{"compound": "ZrCu5 on ZnTe(001)", "method": "r2SCAN with HSE06 band edges", "remark": "this method failed its lab check", "n-type Schottky barrier height [eV]": 1.08, "p-type Schottky barrier height [eV]": 0.88}
{"compound": "TiGa3 on Cd2SeTe(110)", "method": "r2SCAN with HSE06 band edges", "remark": "this method failed its lab check", "n-type Schottky barrier height [eV]": -0.19, "p-type Schottky barrier height [eV]": 1.29}
{"compound": "PtSn2(110) [Fm-3m]/BaSiN2(010) [Cmce]", "method": "r2SCAN+rVV10 with HSE06 band edges", "remark": "this method failed a lab check: a barrier's change between two metals on one substrate", "n-type Schottky barrier height [eV]": 3.67, "p-type Schottky barrier height [eV]": 0.46}
{"compound": "single-layer GaSe/ZrC(100) interface", "method": "r2SCAN+rVV10 with HSE06 band edges", "remark": "this method failed a lab check: a barrier's change between two contacts, against spectra", "n-type Schottky barrier height [eV]": 0.49, "p-type Schottky barrier height [eV]": 2.498}
{"compound": "NbRh on Si(110)", "method": "r2SCAN with HSE06 band edges", "remark": "this method failed its lab check", "n-type Schottky barrier height [eV]": 0.59, "p-type Schottky barrier height [eV]": 0.52}
{"compound": "a-B0.9Al0.1O1.5 in contact with 4H-SiC", "method": "r2SCAN with hybrid band edges", "remark": "a learned potential made the glass; this method failed a lab check: barrier for electrons", "CBO (insulator − the semiconductor) [eV]": 3.363}
{"compound": "IrGa on In2AsP(001)", "method": "r2SCAN with HSE06 band edges", "remark": "this method failed its lab check", "n-type Schottky barrier height [eV]": -0.23, "p-type Schottky barrier height [eV]": 0.99}
{"compound": "Pt2Si on GaN(0001)", "method": "r2SCAN with HSE06 band edges", "remark": "this method failed its lab check", "n-type Schottky barrier height [eV]": 0.84, "p-type Schottky barrier height [eV]": 2.32}
{"compound": "Pd3P on Ge(110)", "method": "r2SCAN with HSE06 band edges", "remark": "this method failed its lab check", "n-type Schottky barrier height [eV]": 0.62, "p-type Schottky barrier height [eV]": 0.04}
{"compound": "Sc on diamond(111)", "method": "r2SCAN with HSE06 band edges", "remark": "this method failed its lab check", "n-type Schottky barrier height [eV]": 3.94, "p-type Schottky barrier height [eV]": 1.35}
{"compound": "a-SiO1.71N0.19 in contact with Si", "method": "r2SCAN with hybrid band edges", "remark": "a learned potential made the glass; this method failed its lab check", "CBO (insulator − the semiconductor) [eV]": 2.568, "VBO (semiconductor − the insulator) [eV]": 4.861}
{"compound": "Ta(100) [Im-3m]/LuTaO4(11-1) [P2/c]", "method": "r2SCAN+rVV10 with HSE06 band edges", "remark": "this method failed a lab check: a barrier's change between two metals on one substrate", "n-type Schottky barrier height [eV]": 1.28, "p-type Schottky barrier height [eV]": 4.43}
{"compound": "HoTe(100) [Fm-3m]/V2O5(001) [P21/m]", "method": "r2SCAN+rVV10 with HSE06 band edges", "remark": "this method failed a lab check: a barrier's change between two metals on one substrate; 4f levels left out", "n-type Schottky barrier height [eV]": 0.28, "p-type Schottky barrier height [eV]": 2.55}
{"compound": "ScPt(110) [Pm-3m]/AlInP2(112) [P-4m2] [zincblende (110)]", "method": "r2SCAN+rVV10 with HSE06 band edges", "remark": "this method failed a lab check: a barrier's change between two metals on one substrate", "n-type Schottky barrier height [eV]": 0.67, "p-type Schottky barrier height [eV]": 1.51}
{"compound": "Rh2P on β-Ga2O3(001)", "method": "r2SCAN with HSE06 band edges", "remark": "this method failed its lab check", "n-type Schottky barrier height [eV]": 0.70, "p-type Schottky barrier height [eV]": 3.49}
{"compound": "SiC(110) (zinc blende structure) covered by Ba(110)", "method": "r2SCAN+rVV10 with HSE06 band edges", "n-type Schottky barrier height [eV]": 0.54}